Computed values

decomposition of H2O2* into OOH* and H* over Rh(111) with MeCp preadsorbed at 1.9 × 10¹⁴ cm⁻², simulation cell of 1.57 nm² in the surface plane
functional: r2SCAN+rVV10//rev-vdW-DF2
remark: the same calculation in rev-vdW-DF2 missed its lab check on clean surfaces' barriers; any barrier to entering the layer is left out; the slab's lower magnetic state isn't used
apparent activation energy relative to the gas-phase reactant: -0.34 eV

CH3CH2OH* → CH3CHOH* + H* on Mo(110) already carrying 3.6 × 10¹⁴ PF3/cm², simulation cell of 1.12 nm² in the surface plane
functional: r2SCAN+rVV10//rev-vdW-DF2
remark: the same calculation in rev-vdW-DF2 missed its lab check on clean surfaces' barriers; any barrier to entering the layer is left out
apparent activation energy relative to the gas-phase reactant: -0.56 eV

reaction NiCp(NO)* → Ni(Cp)* + NO* on Ni-terminated δ-Ni2Si(100) (axes b < a < c) precovered with 2.9 N(CH3)2 per nm², simulation cell of 1.05 nm² in the surface plane
functional: optB88-vdW//rev-vdW-DF2
remark: the same calculation in rev-vdW-DF2 missed its lab check on clean surfaces' barriers; the barrier may be too high, as the path starts above the reactants' lowest state; the layer rearranges into a higher form than its reference, and a lower one may exist
apparent activation energy relative to the gas-phase reactant: -1.44 eV
TS energy shift, covered minus clean surface, gas-referenced: 0.83 eV

reaction Rh(CH2CHCH2)(CO)2* → Rh(CH2CHCH)(CO)2* + H* on Si-terminated MnP-type RhSi(011) (axes b < a < c) precovered with 3.8 N(CH3)2 per nm², simulation cell of 1.58 nm² in the surface plane
functional: RPBE//rev-vdW-DF2
apparent activation energy relative to the gas-phase reactant: 2.79 eV
TS energy shift, covered minus clean surface, gas-referenced: 2.61 eV